Q: What does ωB97X-D3(BJ) give for gaseous TaCl4(Me-amd)⁻ (doublet, anion of: tetrachloro(N,N'-dimethylacetamidinato)tantalum)?
A: The Ta Hirshfeld charge is 0.46 e, the lowest net atomic charge on Cl from Hirshfeld population analysis is -0.36 e, the most positive Cl net atomic charge by Hirshfeld partitioning is -0.28 e, the Hirshfeld group charge of the N,N'-dimethylacetamidinate is -0.20 e, the Hirshfeld spin population on the Ta atom is 0.75 and the lowest Hirshfeld spin population (N$_α$ − N$_β$) on one Cl atom is 0.02.